DFT results

compound; case; method; remark; result
transition state for conversion of BBrI2 and HI into BI3 and HBr by homogeneous vapor-phase protonolysis; singlet pathway; ωB97X-D3(BJ); -; "incipient H–Br bond distance 1.71 Å; H–Br Mayer bond order (forming bond) 0.44"
CH3 adsorbed on Mo(110) precovered with 2.9 (CH3)3CN per nm²; 1.75 nm² cell; r2SCAN+rVV10//rev-vdW-DF2; "the same calculation in rev-vdW-DF2 missed its lab check on clean surfaces; the clean surface's cell may differ in width"; change in E_ads with respect to the pristine surface (positive = less strongly bound) 0.17 eV
Ru interstitial in a-ZrSiO4; 0 charge state, average over supercells; PBEsol on r2SCAN geometries; "not checked against measurements; a learned potential made the glass; an electronic state is unsure"; migration energy barrier to a distance of 10 Å, referenced to the lowest site 2.26 eV
aluminum nitride; Va_{Al}–C_{N} pair, total magnetic moment 0 μB for q = 0 and 1 μB for q = -1, metastable configuration at q = 0; DFT-HSE06; "one charge is never the lowest (negative U); the same atoms are lower as another defect; a lower electronic state was found"; "(0/-) level relative to the valence band maximum 0.59 eV; (0/-) level's depth below the conduction band minimum 5.00 eV"